compound, symmetry, system, method, remark, result
hexagonal niobium mononitride, "P-6m2, no. 187", "interstitial F diffusion, at the highest-energy transition state for diffusion along [001], F coordinated by 3 N and 6 Nb", DFT-r2SCAN, -, d_min(F-N) 2.04 Å; d_min(F-Nb) 2.28 Å; d(F–nearest ideal N site) 1.72 Å; jump length of F 2.90 Å
the reaction Ru(chd)(CO)* → Ru(CO)* + chd* on Al/Ru-terminated RuAl(110), -, "chd: 1,3-cyclohexadiene", RPBE//rev-vdW-DF2, "the saddle has no imaginary mode on a rigid slab; close to its periodic image, so may depend on the cell's size; DFT didn't follow the whole path", "intrinsic activation energy of the surface step, from the adsorbed reactant 1.40 eV"
amorphous In-Zn mixed oxide with a molar In-to-Zn ratio of 1:2, -, "Zn atom (bonded to 4 O; to 3 O without the defect; 3.69 Å from the defect) at an O vacancy holding one H (charge +1; as H on metal; the missing O was bonded to 2 In and 1 Zn; nearest metals Zn at 1.8 Å, In at 2.0 Å, In at 2.3 Å, In at 3.2 Å and Zn at 3.5 Å)", LAK on r2SCAN geometries, such values missed their lab check; a learned potential made the glass, ⁶⁷Zn quadrupolar coupling constant C_Q 44.6 MHz
tetragonal dititanium nitride, "P4_2/mnm, no. 136", vanadium in an interstitial position, RPBE on r2SCAN geometries, not checked against measurements, V defect formation energy (reference: elemental bulk V) 4.65 eV
O interstitial near the interface of noncrystalline SiO2 on noncrystalline InGaZnO4 (model 2), -, "1.1 Å from interface 2 in a-SiO2, coordinated by 1 In and 1 O in the +1 charge state and by 3 In in the -2 charge state", DFT-HSE06, one site in one model; includes a wider rearrangement of the stack; the defect moves or rebonds away from this site; not converged with the cell's size; this method missed its lab check, "spacing of the (q/q−1) and (q+1/q) charge transition levels, U_eff = ε(q/q−1) − ε(q+1/q), at q = -1 -1.41 eV"
clean Cu(111) surface after addition of 1.5 O/nm², -, "recoil ejection of O from the surface, outermost surface O, 3-fold coordinated to Cu, one run after a 5.02 eV kick straight out along the normal, lateral cell area 0.66 nm², 0 K", r2SCAN molecular dynamics, "may be off, as the trajectory didn't conserve energy well", height of the O atom above its initial position at 7.23 fs 0.53 Å; height of the O atom above its initial position at 16.52 fs 1.06 Å; height of the O atom above its initial position at 30.03 fs 1.58 Å; height of the O atom above its initial position at 47.73 fs 2.06 Å; height of the O atom above its initial position at 71.73 fs 2.50 Å
"amorphous multicomponent oxide with In, Ga and Zn cations in a mole ratio of 5:1:6", -, "O atom (bonded to 2 In and 2 Zn; 3.18 Å from the defect) at an O vacancy holding two H (charge +2; as one H on metal and a hydroxyl; the missing O was bonded to 1 In and 2 Zn; nearest metals Zn at 1.9 Å, Zn at 2.0 Å, In at 2.2 Å, Zn at 2.7 Å and Zn at 3.1 Å)", DFT-r2SCAN, such values missed their lab check; a learned potential made the glass, nuclear quadrupole coupling constant C_Q of ¹⁷O 1.84 MHz; quadrupolar asymmetry parameter ηQ 0.74
amorphous HfO2 with 6.7 OH per nm², -, "surface O atom (bonded to 2 Hf, and to Si of the adsorbate; 1.3 Å below the adsorbate-free surface's top heavy atom) beside intact adsorbed SiMeCl3, coverage 0.84 per nm²", r2SCAN ΔSCF on r2SCAN+rVV10 geometries, "its lab check passed, but had no case like this; one small patch, and a learned potential made the glass; at best metastable, as a reacted form is lower; a bond of the surface opens", "O 1s core-level binding energy (CLBE, from the surface's pre-adsorption vacuum level, aligned to one measured peak) 535.87 eV; O 1s BE shift from the substrate signal 1.52 eV; initial-state O 1s chemical shift referenced to the substrate signal 0.97 eV; final-state relaxation term in BE(O 1s) − BE(substrate O 1s) 0.55 eV"
the aqueous cleavage of the Si-Si bond of SiH2(SiH3)-SiH3 (a cluster model of silicon) by HF2⁻, -, "no further explicit waters, etchant at 1 mol/L, associative path", DLPNO-CCSD(T)/CBS//B3LYP-D4 plus ωB97M-V/SMD solvation, "this method missed its lab check; in ωB97M-V/SMD it lies below a neighboring minimum, so is no barrier from that side; with so few waters the separated reactants lie too high, so the etchant seems too reactive", "Gibbs free energy ΔG at 25 °C of the second transition state, in which the Si–Si bond breaks, referenced to infinitely separated reactants 78.7 kJ/mol; Gibbs free energy of TS3 (H transfer) relative to the separated reactants at 25 °C 81.8 kJ/mol"
Σ5 (310)[001] symmetric tilt grain boundary in fluorite CoSi2 with Mo at the Co site, -, 1.12 at/nm² of solute, DFT-r2SCAN, "a lower structure may exist; a lower, rearranged form isn't counted", "minimum Mo–Si separation 2.47 Å; minimum Mo–Co separation 2.78 Å; Mo solute Bader net charge 0.36 e; Δδn (normal expansion, relative to clean GB) 0.01 Å"
aluminum nitride, -, "H-Zr pair (H_i–Zr_Al), charge 0, Cs symmetry, local vibrational mode: the highest of 3, mainly a stretch of Zr-H", DFT-r2SCAN, -, fractional contribution of the defect's hydrogen atom to the kinetic energy of the mode 0.98; inclination to the c axis of the motion of the hydrogen atom in the defect 75 degrees
transition state in the aqueous cleavage of the Si-O bond of SiH(CH3)2-OSiH3 (a cluster model of a silylated oxide or low-k film) by HF with H3O⁺, -, "3 further explicit waters, etchant at 1 mol/L, its parts already together, direct path with no adduct; at this point: Si-F forms, Si-O breaks and 2 H transfers", B3LYP-D4/C-PCM, -, Si–O distance to the leaving group 1.846 Å; absolute value of the imaginary frequency 205 1/cm; length of the forming Si–F bond 2.020 Å; angle between the forming bond and the leaving-group bond 172 degrees
α-aluminum oxide, "R-3c, no. 167", "N-Mg pair (N_O–Mg_Al), charge 0, spin 1, about C1 symmetry, nucleus: Mg with 5 O at 1.90 to 2.13 Å and 1 N at 2.30 Å, part of the defect, 2.3 Å from the atom with the most spin", PBEsol on HSE06 geometries, the isotropic part lacks core polarization, ²⁵Mg isotropic hyperfine coupling constant 0.51 MHz; anisotropic ²⁵Mg hyperfine coupling constant b (A∥ = a + 2b) -0.53 MHz
amorphous phase of Ta3N5, -, "one He atom, at one cell's bottleneck, in a ring of 4 Ta and 4 N atoms, centred 1.84 Å from the nearest atom of the undisturbed glass, closest contact He to N 2.04 Å", rev-vdW-DF2 on r2SCAN+rVV10 geometries, not checked against measurements; a learned potential made the glass; bonds of the glass change, "permeation activation energy EP (maximum along the most favorable pathway through the glass, measured from the free gas) 1.86 eV; ETS − E_min for diffusion (TS: highest point of the easiest path through the glass, min: lowest-energy site) 1.57 eV"
amorphous phase of HfSiO4, -, "reaction Si-O + H2S → Si-SH + H-O of one molecule with one Si-O bond, at the bond with the lowest TS energy found", r2SCAN on r2SCAN+rVV10 geometries, "barely checked against measurements; a learned potential made the glass; probably about 0.2 eV too low, to judge by coupled cluster on molecules; the search is unsure in glasses with a metal; the molecule may have easier ways to react; the attacked bond doesn't fully break; a higher saddle may lie on the way; includes the molecule's move from another atom, where it may react more easily", activation energy relative to the molecule's lowest-energy state next to the bond 0.58 eV
a single Sb adatom at an A step (with a square microfacet) of Hf(0001), -, -, DFT-PBEsol, -, d(Hf)_min at the bottom of the step 2.99 Å; magnitude of the Hirshfeld spin moment at the step's foot 0.00 μB
rocksalt-structured AlN with 6.25% of its cation sites taken by Mg and 2.08% by Mo, -, "σ = 0, single SQS configuration, Al44Mg3MoN48", r2SCAN+rVV10, -, N effective coordination number 5.9; average first-shell bond length of N 2.027 Å
β-silicon nitride, -, "vacancy-Hf pair (V_N–Hf_Si), charge -2, spin 1/2, on the N site with 3 Si at a mean 1.74 Å, about Cs symmetry, nucleus: Si with 4 N at 1.68 to 1.75 Å, 3.03 Å from the atom with the most spin, mean of 2 alike", DD-PBE0 on HSE06 geometries, the isotropic part lacks core polarization, ²⁹Si isotropic hyperfine coupling constant -9.39 MHz; ²⁹Si dipolar hyperfine coupling T (A∥ = a_iso + 2T) -0.58 MHz
gaseous CrCl3, -, name: chromium trichloride, G0W0@ωB97X-D3(BJ)//ωB97X-D3(BJ), not checked against measurements, "IE of occupied level 13, numbered from the top with degenerate levels merged 25.1 eV; IE of occupied level 14, numbered from the top with degenerate levels merged 25.4 eV"
Ir(CH2CHCH2)3(ads) → Ir(CH2CHCH2)2(CH2CHCH)(ads) + H(ads) on Ir(111) at a CH2CHCH2 precoverage of 3.1 nm⁻², -, 1.61 nm² surface supercell, r2SCAN+rVV10//rev-vdW-DF2, "the same calculation in rev-vdW-DF2 missed its lab check on clean surfaces' barriers; the barrier may be far too high, as the path may not begin at the reactant's lowest pose; any barrier to entering the layer is left out", "Ea,app (from the gas-phase reactant) -0.67 eV"
LiNbO3-type lithium tantalate, -, P substitutional on Ta, DFT-HSE06, the host's gap is unsure, transition level ε(2+/0) measured from the VBM 1.88 eV; transition level ε(2+/0) measured down from the CBM 3.54 eV; transition level ε(0/2-) measured from the VBM 4.42 eV; transition level ε(0/2-) measured down from the CBM 1.01 eV
amorphous In-Ga mixed oxide with a molar In-to-Ga ratio of 1:5, -, "O atom (bonded to 3 Ga; 2.75 Å from the defect) at an O vacancy (charge +2; the missing O was bonded to 3 Ga; nearest metals Ga at 2.1 Å, Ga at 2.5 Å, Ga at 2.8 Å, Ga at 3.1 Å and Ga at 3.2 Å)", DFT-r2SCAN, "not checked against measurements; a learned potential made the glass; without the cell's charged background, about 0.2 eV higher per unit of positive charge; with the core hole its sign may differ", O 1s XPS binding energy shift (initial-state approximation) referenced to the mean of all O sites in the defect-free film 0.12 eV; initial-state ΔBE(O 1s) vs. the same atom without the defect 0.17 eV
"hydroxylated hexagonal La2O3(0001), with 10.0 OH per nm²", -, "surface O atom (bonded to 2 H and 2 La; donating an H bond to F, donating an H bond to O; 0.2 Å above the adsorbate-free surface's top heavy atom) beside intact adsorbed MoF6, coverage 0.83 per nm²", HSE06 ΔSCF on r2SCAN+rVV10 geometries, "its lab check passed, but had no case like this; one of several forms of this termination; the surface is metastable, as it has a lower form; a bond of the surface opens; a little less sure, as it converged slowly", "O 1s core-level binding energy (CLBE, from the surface's pre-adsorption vacuum level, aligned to one measured peak) 536.45 eV"
rhombohedral indium gallium zinc oxide, "R3m, no. 160", Ag substitutional on Zn, DFT-HSE06, less sure for a partly filled d or f shell; a charge may not be stable; the carriers may be the host's own; the host's gap may be too narrow, transition level ε(2+/+) measured from the VBM 0.05 eV
amorphous In-Ga-Zn oxide (In:Ga:Zn = 10:1:1), -, "O atom (neighbours Ga at 1.83 Å (which has 4 O), In at 2.10 Å (5 O), In at 2.19 Å (6 O)), defect-free, quenched sample 7, 1 eV broadening, energy scale calibrated to ZnO's measured peak", r2SCAN with a full core hole, such values missed their lab check; a learned potential made the glass, O K-edge XANES onset energy at σ = 0.25 Mb 531.80 eV; spectral centroid Ec of the oxygen K-edge absorption in the range 528 to 548 eV 538.01 eV; position of the 1st of 2 absorption peaks at the O K edge 534.7 eV; position of the 2nd of 2 oxygen K-edge absorption peaks 537.6 eV
4H-silicon carbide, -, "C-Mg pair (C_i–Mg_Si), 4H phase, q = -2, Si and C lattice sites with 4 Si–C distances of 1.88–1.89 Å and 4 C–Si distances of 1.88–1.90 Å, respectively", DFT-r2SCAN, such values missed their lab check, "ΔEB(C 1s) w.r.t. perfect bulk (initial-state approx., 1 atom, 3.6 Å from defect center) -0.94 eV; ΔEB(C 1s) w.r.t. perfect bulk (initial-state approx., 1 atom, 3.9 Å from defect center) -0.49 eV"
amorphous In-Ga-Zn oxide (In:Ga:Zn = 1:3:6), -, "O vacancy holding one H (charge 0; as H on metal; the missing O was bonded to 1 In, 2 Ga and 1 Zn; nearest metals Zn at 1.7 Å, Ga at 1.9 Å, Ga at 2.3 Å, In at 2.7 Å and Ga at 3.2 Å)", DFT-HSE06, not checked against measurements; a learned potential made the glass; it may ionize in a larger cell, "relative energy E_rel (zero at the mean of the two neighboring charge states, positive for a never-stable form) 0.69 eV"
titanium on Ru sites in the RuAl(110) / Si-terminated 3C-SiC(111) coincidence interface, -, "1.64 nm² of interface per solute atom, surface cell ratio 13:20, relative rotation 16.1°, residual SiC strain 0.8% / -1.3%", RPBE, "not checked against measurements; an idealized interface, with no sites tried inside the SiC", energy of the solute at its most stable segregation site minus that on a substitutional site in bulk RuAl -0.46 eV
amorphous SiOCN with 11% H (modelled as Si40O40N18C10H14), -, "reaction Si-O + HCl → Si-Cl + H-O of one molecule with one Si-O bond, at one 1.66 Å bond picked as typical, with the attacked Si bonded to 2 O, 1 N and 1 C, and the leaving O to 2 Si at an angle of 120° to the bond", r2SCAN+rVV10, "the glass is a bond-switching model; the highest of 2 saddles; rough, as the saddle's unstable mode wasn't resolved", ΔZPE‡ relative to the separated gas molecule and glass host 0.13 eV
Si3H8 adsorbed on Si-terminated tetragonal MoSi2(112) precovered with 8.1 Cl per nm², -, 1.24 nm² cell, rev-vdW-DF2, the surface itself rearranges; the layer has a lower arrangement that the search missed; may include a further rebuilding of the surface, q_ads (Bader) 0.03 e; adsorption-induced work function change -0.01 eV; largest harmonic frequency of the adsorbed species 2174 1/cm
"near-interface O vacancy with both H and F added, for a-Al2O3 on a-SiO2", -, "in the amorphous Al2O3, 0.6 Å away from interface 1", DFT-HSE06, one site in one model, M_tot (spin) for charge state +2 0.00 μB
tetragonal ordered Ga0.5Al0.5Sb, "P-4m2, no. 115", "Ru in an interstitial position, ordered alloy", DFT-HSE06, -, "nearest-neighbour Ru–Al distance, charge state +1 2.67 Å"